First-principles data

α-cristobalite SiO2 (101) with silanol number α_OH = 4.9 nm⁻² (single silanols), F atom (in F3Ge; bonded to Ge; one of 3 alike) of reacted GeF4 (split into F3GeHO (with OH from the slab, with no bond to the surface) and F (on Si)), coverage 0.61 per nm² | PBEsol ΔSCF on r²SCAN+rVV10 geometries (remark: its lab check passed, but had no case like this; other products may be lower) | E_B(F 1s) (adsorbate-free surface E_vac = 0, calibrated to one experimental line): 692.19 eV
the reaction Ru(C2H5)Cp(CO)2* → Ru(C2H5)Cp(CO)* + CO* on Ru(10-15) | RPBE//rev-vdW-DF2 | activation energy from the adsorbed reactant: 0.01 eV | transition-state level on the energy profile, with the gas-phase reactant as zero: -0.68 eV
gaseous Ti(N(CH3)2)3(CH3O) | ωB97X-D3(BJ) | μ_tot: 0.80 D
strontium-doped tetragonal ZrO2 (P42/nmc) with a dopant cation fraction of 6.25%, compensating oxygen vacancies at a site fraction of 3.12% and the dopants filling neighboring cation planes one by one along the polar phase's c direction, stress-free, Zr30Sr2O62 cell | r²SCAN+rVV10 (remark: not checked against measurements; the tetragonal cell is distorted, and is tetragonal only on average) | average ion-clamped dielectric constant ε_∞: 4.95
a-InGaZnO4, O atom (bonded to 1 In, 1 Ga and 1 Zn; 3.29 Å from the defect) at an O vacancy (charge +2; the missing O was bonded to 1 In, 1 Ga and 2 Zn; nearest metals Zn at 1.9 Å, Ga at 2.4 Å, Zn at 2.5 Å, In at 2.6 Å and Ga at 3.4 Å) | LAK on r²SCAN geometries (remark: such values missed their lab check; a learned potential made the glass; includes a lasting rearrangement of the glass) | ¹⁷O quadrupolar coupling constant C_Q: 3.60 MHz
the gas-phase dissociative electron attachment e⁻ + Se(SiMe3)F → SeF⁻ + SiMe3 | CCSD(T)//ωB97X-D3(BJ) (remark: not checked against measurements) | thermodynamic energy threshold E_thr at 0 K: 1.11 eV
1,3-dimethylimidazol-2-ylidene adsorbed on Si(100)-(2×1), with one H on each dimer atom, coverage 0.85 per nm², intact | ωB97M-V//r²SCAN+rVV10 (remark: not checked against measurements) | adsorption energy (negative if bound): -0.53 eV
W/o-Hf0.5Zr0.5O2/W stack in short circuit ((001)-oriented Pca2_1 film, (110)-oriented metal), 8 cation planes thick, ordered alloy, bcc W strained to fit the film, abrupt single-domain model, polarization counted from cubic fluorite, with 1/2 F added for each outermost cation at its top interface, at the top electrode | LDA on r²SCAN+rVV10 geometries (remark: the same calculation in r2SCAN+rVV10 missed its lab check; includes any change in the interface's bonding) | Δφ_Bn on switching P from pointing toward the electrode to pointing away from it: -0.45 eV
gas-phase oxidative addition MoCp2 + SiH2Cl2 → MoH(SiHCl2)Cp2 | transition-state theory with Eckart tunneling on PBE0-D3(BJ)//ωB97X-D3(BJ) (remark: the same calculation in ωB97M-V missed its lab check on rates; needs a change of spin, so may be far slower; may be far slower at low pressure) | log10 k (k in cm³ molecule⁻¹ s⁻¹, 100 °C, triplet path, high-pressure limit): -14.8 | log10 k (k in cm³ molecule⁻¹ s⁻¹, 200 °C, triplet path, high-pressure limit): -14.9 | log10 k (k in cm³ molecule⁻¹ s⁻¹, 300 °C, triplet path, high-pressure limit): -14.9 | log10 k (k in cm³ molecule⁻¹ s⁻¹, 400 °C, triplet path, high-pressure limit): -14.9
two-atom system of uncharged Te and Ir in free space, lowest electronic state found, relative to the separate atoms | scalar-relativistic Hartree-Fock (remark: not checked against measurements; lacks spin-orbit coupling, which matters here) | two-body interaction energy at 1.2 Å separation: 137.8 eV | two-body interaction energy at 1.3 Å separation: 89.76 eV | two-body interaction energy at 1.4 Å separation: 58.56 eV | two-body interaction energy at 1.5 Å separation: 37.61 eV | two-body interaction energy at 1.6 Å separation: 23.86 eV | two-body interaction energy at 1.8 Å separation: 8.600 eV
OH-covered Cu2O(100) (5.6 bridging OH per nm²), a model for native Cu oxide, reaction [C6H6N]* + HfCl4 → Cl* + [C6H6N]HfCl3 at a full inhibitor layer of aniline (bound by aniline + OH* → C6H6N* + H2O; 4.2 per nm²), 1.43 nm² cell, gas at 10 Pa | transition-state theory on optB88-vdW//r²SCAN+rVV10 (remark: not checked against measurements; from a constrained structure, not a true saddle; in the adsorbed product the ligand only bridges to the surface; with estimated vibrations) | log10 of the net turnover frequency in s⁻¹ at 150 °C, neglecting competing reactions: -13.7 | log10 of the net turnover frequency in s⁻¹ at 250 °C, neglecting competing reactions: -11.1 | log10 of the net turnover frequency in s⁻¹ at 350 °C, neglecting competing reactions: -9.3
2×1 reconstruction of the clean Ge(001) surface, reaction Si3H8(g) → Si2H5* + SiH3* (dissociative adsorption; the two halves go to facing atoms of two dimer rows) at whichever two nearby dimer atoms give the lowest path (bare Ge and bare Ge), 2.56 nm² cell | HSE06-D3(BJ)//r²SCAN+rVV10 (remark: not checked against measurements) | adsorption energy prior to reaction, negative for binding: -0.92 eV | energy of reaction, from isolated reactants to product: -1.82 eV | reaction energy at the most stable site found, from separated reactants to product: -2.38 eV
lone silicon adatom on otherwise adsorbate-free β-Mo2N(001) | r²SCAN+rVV10 (remark: not checked against measurements; the slab's magnetism may be an artefact) | adatom adsorption energy E_ads (gas-phase atom as zero, negative if bound): -5.811 eV
aluminum nitride (AlN) (space group #186), ordered alloy with zinc at a site fraction x = 1/8 on the aluminum sublattice, wurtzite structure, neutral Al7ZnN8 cell of symmetry P3m1, in shear on (10-10) along [-12-10], other stresses relaxed | r2SCAN | length of the most stretched Al–N bond at 0% shear strain: 1.877 Å | length of the most stretched Al–N bond at 1.4% shear strain: 1.882 Å | length of the most stretched Al–N bond at 3.5% shear strain: 1.889 Å | length of the most stretched Al–N bond at 7% shear strain: 1.900 Å | length of the most stretched Al–N bond at 10.5% shear strain: 1.911 Å | length of the most stretched Al–N bond at 14% shear strain: 1.921 Å
gallium antimonide-I, C at an interstitial site (C_i) | HSE06 (remark: a lower state may be missing; this method missed its lab check) | highest thermodynamically stable charge state: 1 e | lowest stable defect charge state: -1 e
bare Si0.5Ge0.5(100), with buckled dimers (p(2×2)), etch step Cl2(g) → Cl (on 1 Ge) + Cl (on 1 Si) (Cl2 breaking its Cl-Cl bond), 1.22 nm² cell | r²SCAN+rVV10 (remark: one random arrangement of the alloy) | zero-point energy correction to the reaction energy relative to the separated reactants: 0.04 eV
Hf-doped SrTiO3 perovskite (1 Hf replacing Ti per 4 f.u.), (001) film clamped to the lattice of SrRuO3, space group P4, pseudocubic axes a ≤ b, single domain at 0 K and fixed strain | r²SCAN+rVV10 with PBEsol's Born charges and ε∞ (remark: this method missed its lab check; functionals give different space groups; for one orientation of the dopants; the cell is polar, so this may be a frozen ferroelectric's response; omits the quantum motion that keeps real SrTiO3 non-polar) | effective out-of-plane k value over ±1 MV/cm: 44.0 | out-of-plane induced polarization at 1 MV/cm (stiffer sense): 3.50 μC/cm2 | out-of-plane energy storage density at 1 MV/cm (stiffer polarity): 1.69 J/cm³
pseudomorphic Pt on a WSe2 monolayer | PBEsol (remark: the same calculation in r2SCAN+rVV10 missed its lab check on wetting) | energy change per atom on transferring metal from its unstrained bulk to monolayer 1 (negative when it wets): 2.54 eV | layer-resolved formation energy per atom, ML 2, relative to unstrained bulk metal: 0.32 eV | layer-resolved formation energy per atom, ML 3, relative to unstrained bulk metal: 0.22 eV | change in surface energy on adding the first monolayer, relative to the bulk metal: 4.39 J/m²
ruthenium substituted for aluminum at the (112)[1-10] symmetrical tilt grain boundary in theta-CuAl2, one solute atom per 0.83 nm² | r2SCAN (remark: not checked against measurements; a lower, rearranged form isn't counted; the fracture surfaces are metastable) | ΔW_sep per solute atom (Rice-Wang), as-cleaved solute site, negative for embrittlement: 1.23 eV | areal change in separation energy caused by the solute, with no solute rearrangement to other sites on the fracture surface: 0.24 J/m² | solute segregation energy to the free surface of CuAl2, substitutional bulk reference, no migration to another surface site after cleavage (negative favours segregation): 0.17 eV
In in place of one Al atom 2.2 Å below the Al/Rh-terminated RhAl(110) surface | BEEF-vdW on rescaled rev-vdW-DF2 geometries (remark: the same calculation in rev-vdW-DF2 missed its lab check on pure metals) | ΔE for host + InH3(g) → host with In in place of one Al + 3/2 H2(g) + Al(s): -0.04 eV | energy of the impurity at this site relative to the same kind of site 4.3 Å deep (negative means more stable here): -0.02 eV
Gd-doped tetragonal (P42/nmc) ZrO2 with Gd on 6.25% of cation sites and compensating vacancies on 1.56% of O sites, clamped to the polar phase's (111) plane at +3% biaxial strain, in its own lowest orientation, one quasi-random Zr30Gd2O63 cell | LDA (remark: the same calculation in r2SCAN+rVV10 missed its lab check; the tetragonal cell is distorted, and is tetragonal only on average) | energy relative to the monoclinic film: 4.7 meV per formula unit
attack of an F⁻ ion on GeH(GeH3)(OH)–H (a cluster mimicking germanium) with Ge–H bond cleavage under aqueous conditions, 3 further explicit waters, etchant at 1 mol/L, associative path | LC-ωPBE-D3(BJ)/SMD//B3LYP-D4 (remark: this method missed its lab check; no saddle was found, so a constrained structure stands in for it) | ΔG(isolated reactants → transition state 2) for cleavage of the Ge–H bond at 25 °C: 156.3 kJ/mol
a-InGaZnO (In:Ga:Zn = 5:1:3), O atom (bonded to 4 Zn; 3.95 Å from the defect) at interstitial H (charge -1; as H on metal; nearest metals In at 1.8 Å, Zn at 1.9 Å, In at 2.7 Å, Zn at 2.8 Å and Zn at 3.6 Å) | r2SCAN (remark: such values missed their lab check; a learned potential made the glass; usually not the lowest form at this charge) | ¹⁷O quadrupolar coupling constant C_Q: 3.25 MHz | electric-field-gradient (EFG) asymmetry η: 0.74
third transition state in the aqueous cleavage of the Ge-Ge bond of GeH(GeH3)F-GeH3 (a cluster model of germanium) by F⁻, 3 further explicit waters, etchant at 1 mol/L, associative path; at this point: H transfer | ωB97M-V/SMD//B3LYP-D4 | IAO atomic charge at the Ge centre: 1.11 e | intrinsic atomic orbital (IAO) charge of the departing germanium: -0.23 e